Calculated properties

compound	space group	functional	result
rhombohedral CuPd4Mg2Sb	R-3m	r2SCAN	number of electrons in occupied 5p states per Sb atom 3.7; occupied Sb 5p band centre relative to EF -4.24 eV
orthorhombic Ir2RhBa4O10	Cmc21	r²SCAN shifted to the HSE06 gap	theoretical absorption onset relative to the band gap 0.07 eV; direct absorption onset at α = 10 μm⁻¹ 1.40 eV; direct optical absorption coefficient α at λ = 589 nm 34 per μm; ideal solar cell efficiency η (thickness L = 0.5 μm, direct absorption) 31.3 %
rhombohedral Sb8Te9	R-3m	r²SCAN+rVV10	CIELAB lightness L* 88; CIELAB a* 1; CIELAB b* -3; C* 3
Co2OF3	C2/m	r²SCAN+U	E_VBM − E_VBM(opposite spin) 0.28 eV; conduction band edge splitting ΔEc between spin channels 0.55 eV